With r2SCAN, we obtain for a (001)-oriented surface of monoclinic Hf₂Ta₂C₃ (space group C2/m) (5.3 Å film) a work function of 3.9 eV.

Calculations on a substitutional Co impurity at the Cu site in monoclinic Cu₂CdSnSeTe₃ (space group Cm) (1 in 8) with LDA (remark: doubtful: the moment doesn't fit the electron count, so bands are partly filled on this k-mesh) yield a net spin moment of the cell of 2.211 μB and a largest spin moment on one atom of 1.778 μB.

Calculations on a substitutional Mn impurity at the Co site (site 1 of 2) in tavorite LiCoSO₄F (1 in 4) with AM05 yield a net spin moment of the cell of 13.97 μB and a largest spin moment on one atom of 4.534 μB.

With r2SCAN, we obtain for a (010)-oriented surface of orthorhombic Y₂BiSbO₈ (space group Cmmm) (3.6 Å film) a surface energy of 1.0 J/m2.

Calculations on a (010)-oriented surface of monoclinic AuAlS₂ (space group P2/c) (10.6 Å film) with PET-MAD-S 1.6 (machine-learned potential) yield a surface energy of 0.2 J/m2.

With r²SCAN+SOC, we obtain for a neutral Po vacancy (5-fold site) in CaLu2Po4 (space group P2/m) (28-atom cell, from the pure elements) (remark: doubtful: it includes the strain energy of another functional's geometry) a formation energy of 3.6 eV.

With r2SCAN, we obtain for a neutral vacancy on the N sublattice (site 2 of 2) in trigonal TaWN (space group P31m) (27-atom cell) a mean outward shift of the defect site's first shell of neighbours of -0.043 Å and a largest shift of a host atom of 0.060 Å.

Calculations on a substitutional Bi impurity at the Pt site in monoclinic Rb₂PtTe₂ (space group C2/m) (1 in 7) with r2SCAN yield a lattice constant a of 9.230 Å, a lattice constant b of 10.79 Å, a lattice constant c of 4.091 Å, a mean distance from the doped site to its 4 nearest neighbours of 3.092 Å and a change in volume per atom of 3.288 %.

With MACE-MPA-0 (machine-learned potential), we obtain for a (100)-oriented surface of tetragonal uranium oxysulphide (space group P4/nmm) (5.6 Å film) a surface energy of 1.0 J/m2.

Calculations on a (10-10) film of Sc3IrGa2Al3 (about 12 Å thick (on the ordered crystal's own axes), with In for the outermost Ga) with PBEsol yield a mean distance to the nearest neighbour of 2.640 Å, a height between the outermost atoms of 10.54 Å and a distance from a replaced site to the nearest atom of the rest of the film of 2.733 Å.

With r2SCAN, we obtain for a neutral vacancy on the Li sublattice (site 2 of 3) in rhombohedral Li₃MoO₃F₃ (space group R3) (40-atom cell) a net spin moment of the cell of 1 μB and a largest spin moment on one atom of 0.180 μB.

Calculations on Bi substituting for Ti in Ag4TiTe4 (space group I-42m) (1 in 4) with r2SCAN yield a lattice constant a of 6.429 Å, a lattice constant c of 13.05 Å, a mean distance from the doped site to its 4 nearest neighbours of 3.016 Å and a change in volume per atom of 1.978 %.